Computed values

[r²SCAN] SrPd₇Bi₂P₂ in #12: 3p orbital population per P atom (occupied states) = 3.8, EF-referenced center of mass of the occupied P 3p partial DOS = -4.50 eV